Computed values

When a neutral V_{Sb} center (site 1 of 2) in ordered Ga0.5Al0.5As0.75Sb0.25 (#8) (48-atom supercell, referenced to the pure elements) is calculated with HSE06 (remark: doubtful: it includes the strain energy of another functional's geometry), the E_f is 3.0 eV.
We ran r2SCAN on a (10-10)-oriented surface of YNi2Ge (#194) (7.0 Å thin film) and found that its work function is 3.4 eV.
We ran PET-OMat-S (machine-learned potential) on Mn4Al3 (I4/mmm) (remark: without LO-TO splitting) and found that its highest phonon wavenumber at q = 0 (without LO–TO splitting) is 401 cm^-1.
When Hf2Ti2N (#65) is calculated with PET-OMAD-S (machine-learned potential), the formation energy per atom is -0.8 eV atom⁻¹.
We ran r2SCAN on a (010)-oriented surface of güggenite (MgCu2O3) (18.7 Å thin film) (remark: doubtful: it includes the strain energy of another functional's geometry) and found that its surface energy γ is 1.5 J m-2.
We ran r2SCAN on BaPtAuBiSb (#11) and found that its lattice parameter along the a axis is 4.962 Å, its length of lattice vector b is 4.885 Å, its unit cell dimension c is 10.92 Å, its calculated density is 10.80 g/cc, its mean NN distance is 2.904 Å and its conventional unit-cell parameter β is 91.68 deg.
When a neutral Pt_{Rh} center in Y2RhPt5 (#55) (32-atom supercell, referenced to the pure elements) is calculated with r2SCAN, the E_f is -0.7 eV.
We ran r2SCAN+SOC on a (010)-oriented surface of TiTaMo4 (#65) (19.1 Å thin film) and found that its work function is 3.9 eV.